Simulation summary

- Zn2Ge2As3P in C2: r2SCAN meta-GGA (remark: signs depend on the cell's orientation) r61^el 3.55 pm/V, r12^el 3.43 pm/V, r43^el -3.16 pm/V, r32^el -3.14 pm/V, r41^el -2.77 pm/V, r63^el -2.62 pm/V
- okayamalite (Ca2SiB2O7): r2SCAN meta-GGA (remark: signs depend on the cell's orientation) r41^el -0.10 pm/V, r63^el -0.10 pm/V